First-principles data

Task: estimate the r2SCAN result for the Σ3 (110) twist grain boundary in bcc Fe (remark: r2SCAN probably overstates its magnetism).
Answer: nearest-neighbour Fe–Fe distance 2.45 angstrom